Computed values

Compound  Symmetry  Method  Result
Sc₃NiAl₅  P-62m, no. 189  DFT (r2SCAN)  average atomic basin volume of scandium from Bader analysis 12.1 Å^3; average atomic basin volume of nickel from Bader analysis 26.0 Å^3; average atomic basin volume of aluminum from Bader analysis 19.2 Å^3
Am₄Ti₄O₉S₄  Cm, no. 8  DFT (r2SCAN)  average atomic basin volume of americium from Bader analysis 17.6 Å^3; average atomic basin volume of titanium from Bader analysis 8.0 Å^3; average atomic basin volume of oxygen from Bader analysis 12.6 Å^3; average atomic basin volume of sulfur from Bader analysis 24.1 Å^3
Cs₂YNpO₆  R-3m, no. 166  DFT (r2SCAN)  average atomic basin volume of cesium from Bader analysis 32.3 Å^3; average atomic basin volume of yttrium from Bader analysis 13.1 Å^3; average atomic basin volume of neptunium from Bader analysis 13.2 Å^3; average atomic basin volume of oxygen from Bader analysis 15.8 Å^3
YAu₃F₁₂  R-3c, no. 167  DFT (r2SCAN)  average atomic basin volume of yttrium from Bader analysis 11.6 Å^3; average atomic basin volume of gold from Bader analysis 19.0 Å^3; average atomic basin volume of fluorine from Bader analysis 13.8 Å^3
Mg₂Ru₅SiB₂  P4/mbm, no. 127  DFT (r2SCAN)  average atomic basin volume of magnesium from Bader analysis 5.1 Å^3; average atomic basin volume of ruthenium from Bader analysis 17.5 Å^3; average atomic basin volume of silicon from Bader analysis 10.9 Å^3; average atomic basin volume of boron from Bader analysis 7.9 Å^3
AuIn₆Bi₂  P2/m, no. 10  r2SCAN+rVV10  average atomic basin volume of gold from Bader analysis 25.7 Å^3; average atomic basin volume of indium from Bader analysis 26.0 Å^3; average atomic basin volume of bismuth from Bader analysis 37.6 Å^3
TaRhAu  Imm2, no. 44  DFT (r2SCAN)  average atomic basin volume of tantalum from Bader analysis 12.9 Å^3; average atomic basin volume of rhodium from Bader analysis 16.8 Å^3; average atomic basin volume of gold from Bader analysis 18.9 Å^3
Fr2PbPoSe  P21/m  r2SCAN+rVV10  average atomic basin volume of francium from Bader analysis 46.7 Å^3; average atomic basin volume of lead from Bader analysis 32.7 Å^3; average atomic basin volume of polonium from Bader analysis 59.0 Å^3; average atomic basin volume of selenium from Bader analysis 44.7 Å^3
AgNbS4  P1  DFT (r2SCAN)  average atomic basin volume of silver from Bader analysis 23.3 Å^3; average atomic basin volume of niobium from Bader analysis 12.3 Å^3; average atomic basin volume of sulfur from Bader analysis 25.1 Å^3
ThCr2Si2-type SrPd₂Sb₂  I4/mmm, no. 139  DFT (r2SCAN)  average atomic basin volume of strontium from Bader analysis 20.0 Å^3; average atomic basin volume of palladium from Bader analysis 22.2 Å^3; average atomic basin volume of antimony from Bader analysis 27.3 Å^3
YMg7Ni5  Imm2  DFT (r2SCAN)  average atomic basin volume of yttrium from Bader analysis 17.5 Å^3; average atomic basin volume of magnesium from Bader analysis 7.9 Å^3; average atomic basin volume of nickel from Bader analysis 28.3 Å^3
Y5HfAs6  C2/m  DFT (r2SCAN)  average atomic basin volume of yttrium from Bader analysis 15.4 Å^3; average atomic basin volume of hafnium from Bader analysis 14.9 Å^3; average atomic basin volume of arsenic from Bader analysis 31.9 Å^3
SrAg₆Zn₂  P4/mmm, no. 123  DFT (r2SCAN)  average atomic basin volume of strontium from Bader analysis 19.4 Å^3; average atomic basin volume of silver from Bader analysis 19.5 Å^3; average atomic basin volume of zinc from Bader analysis 19.1 Å^3
TaAuAl  P4/nmm, no. 129  DFT (r2SCAN)  average atomic basin volume of tantalum from Bader analysis 18.0 Å^3; average atomic basin volume of gold from Bader analysis 23.9 Å^3; average atomic basin volume of aluminum from Bader analysis 9.3 Å^3
ordered Sr₀.₃₇₅Ca₀.₆₂₅Te  R-3m, no. 166  r2SCAN+rVV10  average atomic basin volume of strontium from Bader analysis 20.1 Å^3; average atomic basin volume of calcium from Bader analysis 15.0 Å^3; average atomic basin volume of tellurium from Bader analysis 50.7 Å^3
Rb₂GdYS₄  P-3m1, no. 164  r2SCAN+rVV10  average atomic basin volume of rubidium from Bader analysis 27.4 Å^3; average atomic basin volume of gadolinium from Bader analysis 16.8 Å^3; average atomic basin volume of yttrium from Bader analysis 14.7 Å^3; average atomic basin volume of sulfur from Bader analysis 32.9 Å^3